{"formula": "bare (-111) surface of monoclinic ZrO2", "case": "surface Zr atom (bonded to H and 6 O; 0.9 Å below the adsorbate-free surface's top heavy atom; one of 2 alike) beside intact adsorbed SiH4, 0.75 nm⁻² coverage", "xc": "HSE06 ΔSCF on r2SCAN+rVV10 geometries", "remark": "its lab check passed, but had no case like this; its calibration, in a metal, may not carry over; at best metastable, as a reacted form is lower; less sure for a transition metal in a compound", "Zr 3d5/2 binding energy (referenced to the vacuum level of the adsorbate-free surface, calibrated to one measured line) [eV]": 186.60}
{"formula": "clean TiN(100) slab", "case": "Zr atom (in C9H17N2Zr; bonded to 2 N and 5 C, and to N of the surface) of the adsorbed product of the step ZrCp(NMe2)3 → Zr(C5H5)(NMe2)2* + NMe2*, 0.86 nm⁻² coverage", "xc": "r2SCAN ΔSCF on r2SCAN+rVV10 geometries", "remark": "its lab check passed, but had no case like this; the program warned about the relaxation's electronic state; its calibration, in a metal, may not carry over; the product may have lower forms; less sure for a transition metal in a compound", "Zr 3d5/2 core-level binding energy (CLBE, Fermi-level reference, aligned to one measured peak) [eV]": 180.04}
{"formula": "HfO2(-111) (monoclinic, hydroxylated, 2.3 terminal OH nm⁻² + 2.3 bridging OH nm⁻²)", "case": "Zr atom (in C9H17N2Zr; bonded to 2 N and 5 C, and to 2 O of the surface) of the adsorbed product of the step O-H* + ZrCp(NMe2)3 → O-Zr(C5H5)(NMe2)2* + HNMe2, 0.76 nm⁻² coverage", "xc": "HSE06 ΔSCF on r2SCAN+rVV10 geometries", "remark": "its lab check passed, but had no case like this; its calibration, in a metal, may not carry over; the product may have lower forms; less sure for a transition metal in a compound", "Zr 3d5/2 binding energy (referenced to the vacuum level of the adsorbate-free surface, calibrated to one measured line) [eV]": 186.07}
{"formula": "bare Ge(100), with buckled dimers (p(2×2))", "case": "Zr atom (bonded to 4 N, and to 2 Ge of the surface) of intact adsorbed Zr(NMe2)4, coverage 0.78 per nm²", "xc": "HSE06 ΔSCF on r2SCAN+rVV10 geometries", "remark": "its lab check passed, but had no case like this; its calibration, in a metal, may not carry over; less sure, as electrons probably drifted into a level that the hole pulls down; less sure for a transition metal in a compound", "Zr 3d5/2 binding energy (referenced to the vacuum level of the adsorbate-free surface, calibrated to one measured line) [eV]": 185.73}
{"formula": "amorphous Al2O3 surface at a coverage of 7.2 OH per nm²", "case": "Zr atom (in C12H33N4Zr; bonded to 4 N, and to O of the surface) of reacted Zr(NEtMe)4 (turned into C12H33N4Zr (with H from the slab, on O)), 0.45 nm⁻² coverage", "xc": "r2SCAN ΔSCF on r2SCAN+rVV10 geometries", "remark": "its lab check passed, but had no case like this; one small patch, and a learned potential made the glass; the surface is metastable, as it has a lower form; its calibration, in a metal, may not carry over; other products may be lower; less sure for a transition metal in a compound", "Zr 3d5/2 binding energy (referenced to the vacuum level of the adsorbate-free surface, calibrated to one measured line) [eV]": 185.76}
{"formula": "hydroxylated wurtzite ZnO(0001) with a bridging OH density of 5.6 × 10¹⁴ cm⁻²", "case": "Zr atom (in C9H17N2Zr; bonded to 2 N and 5 C, and to 2 O of the surface) of the adsorbed product of the step O-H* + ZrCp(NMe2)3 → O-Zr(C5H5)(NMe2)2* + HNMe2, 0.92 nm⁻² coverage", "xc": "r2SCAN ΔSCF on r2SCAN+rVV10 geometries", "remark": "its lab check passed, but had no case like this; the slab has an unscreened polarization field; the slab's own field lowers the top's lines by roughly 0.2 eV against the substrate's; its calibration, in a metal, may not carry over; the product may have lower forms; less sure for a transition metal in a compound", "Zr 3d5/2 binding energy (referenced to the vacuum level of the adsorbate-free surface, calibrated to one measured line) [eV]": 183.86}